Simulation summary

SevenNet-l3i5 (machine-learned potential) predicts that Va_{Co}^{0} (site 1 of 2) in orthorhombic Fe11Co2Pt2Ni in Pmm2, no. 25 (vs. pure elements, 32 atoms/cell) has a formation enthalpy of 1.60 eV. PBEsol predicts that O_{i}^{0} in trigonal BaMg2FeH8 in P-3m1, no. 164 (vs. pure elements, 36 atoms/cell) has a formation enthalpy of -3.59 eV. r²SCAN gives Va_{Ti}^{0} in hexagonal Ti2ZnAl3 in P6_3/mmc, no. 194 (vs. pure elements, 36 atoms/cell) a formation enthalpy of 2.63 eV. SevenNet-l3i5 (machine-learned potential) gives Ga_{In}^{0} (site 5 of 6) in monoclinic ordered Sc0.125In0.75Ga0.125N in Pm, no. 6 (vs. pure elements, 32 atoms/cell) a formation enthalpy of -0.85 eV. PBEsol predicts that Va_{Ba}^{0} in hexagonal BaPt2Au3 in P6/mmm, no. 191 (vs. pure elements, 36 atoms/cell) (remark: doubtful: two programs disagree under PBEsol) has a formation enthalpy of 4.78 eV. r²SCAN gives Ti_{i}^{0} in hexagonal Ti2MoC2Si in P-6m2, no. 187 (vs. pure elements, 48 atoms/cell) a formation enthalpy of 0.73 eV. r²SCAN gives Va_{Ir}^{0} (4-fold site) in orthorhombic Mo2Ir3B5 in Imm2, no. 44 (vs. pure elements, 50 atoms/cell) a formation enthalpy of 3.40 eV. SG4 gives Au_{Ga}^{0} (next to 4 Au and 6 Cu) in triclinic Au3Cu7Ga4 in P-1, no. 2 (vs. pure elements, 28 atoms/cell) (remark: doubtful: it includes the strain energy of another functional's geometry) a formation enthalpy of 0.29 eV. BEEF-vdW gives Sc_{Co}^{0} in tetragonal Sc4RuCo in I422, no. 97 (vs. pure elements, 24 atoms/cell) (remark: doubtful: it includes the strain energy of another functional's geometry) a formation enthalpy of 1.96 eV. PET-OMat-S (machine-learned potential) gives Va_{Si}^{0} (site 6 of 7) in monoclinic ordered Sn0.5Si3.5C in Cm, no. 8 (vs. pure elements, 30 atoms/cell) a formation enthalpy of 2.51 eV. r2SCAN+rVV10 gives a neutral Sn-on-Mn antisite in MnCo2Sn in P4/mmm (32-atom cell, from the pure elements) a formation enthalpy of 0.79 eV. SOGGA11 predicts that Va_{B}^{0} (site 3 of 3) in monoclinic Ta3W3B4 in C2, no. 5 (vs. pure elements, 30 atoms/cell) (remark: doubtful: it includes the strain energy of another functional's geometry) has a formation enthalpy of 1.71 eV. mBEEF predicts that Va_{P}^{0} in hexagonal YCuP in P6_3/mmc, no. 194 (vs. pure elements, 24 atoms/cell) (remark: doubtful: it includes the strain energy of another functional's geometry) has a formation enthalpy of 4.00 eV. PBEsol predicts that Va_{Ga}^{0} (4-fold site) in orthorhombic KGa3 in F222, no. 22 (K-rich environment, 24 atoms per supercell) has a formation enthalpy of 1.11 eV. r²SCAN predicts that a neutral Ge vacancy (site 1 of 3) in La2Pt3InGe4 in P-4m2 (30-atom cell, from the pure elements) has a formation enthalpy of 1.43 eV. r²SCAN predicts that Zr_{In}^{0} in rhombohedral Zr2InC in R-3m, no. 166 (vs. pure elements, 52 atoms/cell) has a formation enthalpy of 1.61 eV.